Simulation summary

When the reaction [C4H9S]* + ZrCl4 → Cl* + [C4H9S]ZrCl3* at a full inhibitor layer of butanethiol (bound by BuSH → C4H9S* + ½ H2; 6.1 per nm²), less one molecule per cell, on clean (110) facet of W (1.48 nm² cell, gas at 10 Pa) is calculated with transition-state theory on optB88-vdW//r2SCAN+rVV10 (remark: not checked against measurements; from a constrained structure, not a true saddle; the reference layer relaxed to a lower form; the top may be a constrained point on the way into the layer; with estimated vibrations), the Arrhenius activation energy of the reaction from the adsorbed state (250 °C) is 1.00 eV, the log10 of the rate constant of the reaction from the adsorbed state in s⁻¹ (250 °C) is 2.5, the log10 of the reverse rate constant in s⁻¹ (250 °C) is -2.5 and the log10 of the reaction probability per collision (250 °C) is -8.9.
When the reaction O-H* + Ru(tmm)(CO)3 → O-Ru(CO)3(tmm·H)* (Ru(tmm)(CO)3 = tricarbonyl(trimethylenemethane)ruthenium) at a full inhibitor layer of 3-hexyne (bound by hexyne + H* → C6H11*; 3.1 per nm²) on O-terminated TiN(111) with 1 ML O on the sites of the next N layer and H on 1/3 of the O atoms (1.62 nm² cell, gas at 10 Pa) is calculated with transition-state theory on optB88-vdW//r2SCAN+rVV10 (remark: not checked against measurements; a structure isn't fully relaxed; from a constrained structure, not a true saddle; other bonds change too; with estimated vibrations), the Arrhenius activation energy of the reaction from the adsorbed state (250 °C) is 3.28 eV, the log10 of the rate constant of the reaction from the adsorbed state in s⁻¹ (250 °C) is -18.3 and the log10 of the reaction probability per collision (250 °C) is -31.7.
We ran transition-state theory on HSE06-D3(BJ)//r2SCAN+rVV10 on the reaction O-H* + LaCp3 → O-La(C5H5)2* + CpH (LaCp3 = tris(cyclopentadienyl)lanthanum) at a full inhibitor layer of (dimethylamino)trimethylsilane (bound by SiMe3(NMe2) + H* → SiC3H9* + C2H7N; 2.8 per nm²), less one molecule per cell, on amorphous SiO2 with 4.1 OH per nm² (1.45 nm² cell, gas at 10 Pa) (remark: not checked against measurements; one patch of a glass that a learned potential made; the slab has a lower form; with estimated vibrations) and found that its Arrhenius activation energy of the reaction from the adsorbed state (250 °C) is 0.70 eV, its log10 of the rate constant of the reaction from the adsorbed state in s⁻¹ (250 °C) is 4.7, its log10 of the reverse rate constant in s⁻¹ (250 °C) is 7.9 and its log10 of the reaction probability per collision (250 °C) is -3.9.
When the reaction CoCp(CO)2 → Co(C5H5)(CO)* + CO (CoCp(CO)2 = dicarbonyl(cyclopentadienyl)cobalt) on amorphous HfO2 with 6.7 OH per nm² (1.19 nm² cell, gas at 10 Pa) is calculated with transition-state theory on HSE06-D3(BJ)//r2SCAN+rVV10 (remark: r2SCAN+rVV10 missed its lab check on sticking probabilities; a higher saddle may lie on the way; one patch of a glass that a learned potential made; other bonds change too; the saddle may be that of another motion), the Arrhenius activation energy of the reaction from the adsorbed state (250 °C) is 1.44 eV, the log10 of the rate constant of the reaction from the adsorbed state in s⁻¹ (250 °C) is -0.8, the log10 of the reverse rate constant in s⁻¹ (250 °C) is 7.5 and the log10 of the reaction probability per collision (250 °C) is -9.0.
We ran transition-state theory on rev-vdW-DF2//r2SCAN+rVV10 on the reaction [C6H5FN]* + HfCl4 → Cl* + [C6H5FN]HfCl3 at a full inhibitor layer of FC6H4NH2 (bound by FC6H4NH2 → C6H5NF* + ½ H2; 5.4 per nm²), less one molecule per cell, on clean (111) facet of Cu (1.48 nm² cell, gas at 10 Pa) (remark: not checked against measurements; a lower path may exist; from a constrained structure, not a true saddle; the top may be a constrained point on the way into the layer; with estimated vibrations) and found that its Arrhenius activation energy of the reaction from the adsorbed state (250 °C) is 1.58 eV, its log10 of the rate constant of the reaction from the adsorbed state in s⁻¹ (250 °C) is -1.8 and its log10 of the reaction probability per collision (250 °C) is -15.8.
We ran transition-state theory on rev-vdW-DF2//r2SCAN+rVV10 on the reaction HfCp2Me2 → C12H15Hf* + H* (by C-H scission; HfCp2Me2 = bis(cyclopentadienyl)dimethylhafnium) at a full inhibitor layer of bis(dimethylamino)dimethylsilane (bound by SiMe2(NMe2)2 → SiC6H17N2* + ½ H2; 1.9 per nm²) on clean (0001) facet of Ru (1.57 nm² cell, gas at 10 Pa) (remark: not checked against measurements; an unconfirmed saddle; the inhibitors move aside, over an unknown barrier; with estimated vibrations) and found that its Arrhenius activation energy of the reaction from the adsorbed state (250 °C) is 1.34 eV, its log10 of the rate constant of the reaction from the adsorbed state in s⁻¹ (250 °C) is -2.4, its log10 of the reverse rate constant in s⁻¹ (250 °C) is 4.8 and its log10 of the reaction probability per collision (250 °C) is -15.7.